Computed values

formula, case, method, remark, "core-level O 1s binding energy (from the vacuum level of the adsorbate-free surface, calibrated to one measured line) [eV]", core-level O 1s binding-energy shift (relative to the substrate's own line) [eV]
"hydroxylated bixbyite In2O3(111), with 3.4 bridging OH per nm²", "surface O atom (bonded to 2 In, and to Hf of the adsorbate; 0.4 Å below the adsorbate-free surface's top heavy atom) beside reacted Hf(NMe2)4 (turned into C8H25HfN4 (with H from the slab, on In and O)), coverage 0.56 per nm²", PBEsol ΔSCF on r2SCAN+rVV10 geometries, "its lab check passed, but had no case like this; other products may be lower", 533.98, -0.07